First-principles data

| Compound | Case | Method | Remark | Result |
|---|---|---|---|---|
| amorphous InGaZnO4 (cooled at 3 K/ps) | Zn atom (neighbours O at 1.90, 1.93 and 1.96 Å; H at 1.73 Å; nearest metal In at 3.04 Å; 1.73 Å from the defect) at interstitial H (charge -1; as H on metal; nearest metals Zn at 1.7 Å, In at 1.8 Å, In at 2.8 Å, Ga at 3.3 Å and Zn at 3.5 Å) | r2SCAN | such values missed their lab check; a learned potential made the glass; usually not the lowest form at this charge; the sign means little, as η is near 1 | C_Q(⁶⁷Zn) 22.5 MHz; η$_Q$ 0.88 |
| a-InZnO (In:Zn = 1:5) | Zn atom (bonded to 5 O; 3.96 Å from the defect) at interstitial H (charge +1; as a hydroxyl; nearest metals Zn at 2.5 Å, Zn at 2.5 Å, Zn at 2.5 Å, Zn at 2.6 Å and Zn at 2.7 Å) | LAK on r²SCAN geometries | such values missed their lab check; a learned potential made the glass | C_Q(⁶⁷Zn) 17.7 MHz |
| amorphous InGaZnO_x (In/Ga/Zn molar ratio 1/1/4) | Zn atom (bonded to 4 O at 1.98 to 2.05 Å), defect-free, quenched sample 4 | HSE06 on r²SCAN geometries | such values missed their lab check; a learned potential made the glass | C_Q(⁶⁷Zn) 19.6 MHz |
| amorphous InGaZnO_x (In/Ga/Zn molar ratio 3/1/2) | Zn atom (bonded to 4 O at 1.94 to 2.00 Å) (the higher in coupling of 2 such), defect-free, quenched sample 2 | r²SCAN with semicore states | such values missed their lab check; a learned potential made the glass | C_Q(⁶⁷Zn) 31.4 MHz |
| amorphous InGaZnO_x (In/Ga/Zn molar ratio 1/1/2) | Zn atom (bonded to 4 O; 3.57 Å from the defect) at an O vacancy (charge 0; the missing O was bonded to 1 In, 1 Ga and 2 Zn; nearest metals Zn at 1.6 Å, In at 1.9 Å, Zn at 2.3 Å, Ga at 2.5 Å and Zn at 3.2 Å) | LAK on r²SCAN geometries | such values missed their lab check; a learned potential made the glass; it may ionize in a larger cell; includes a lasting rearrangement of the glass; the sign means little, as η is near 1 | C_Q(⁶⁷Zn) -17.0 MHz |
| amorphous InGaZnO_x (In/Ga/Zn molar ratio 2/1/1) | Zn atom (bonded to 4 O at 1.90 to 2.08 Å), defect-free, quenched sample 3 | HSE06 on r²SCAN geometries | such values missed their lab check; a learned potential made the glass | C_Q(⁶⁷Zn) -25.4 MHz |
| amorphous InGaZnO_x (In/Ga/Zn molar ratio 5/1/6) | Zn atom (bonded to 4 O; 3.90 Å from the defect) at interstitial H (charge -1; as H on metal; nearest metals Zn at 1.6 Å, Zn at 1.7 Å, In at 2.7 Å, In at 3.4 Å and Ga at 3.6 Å) | r2SCAN | such values missed their lab check; a learned potential made the glass; usually not the lowest form at this charge; includes a lasting rearrangement of the glass | C_Q(⁶⁷Zn) -18.4 MHz; η$_Q$ 0.77 |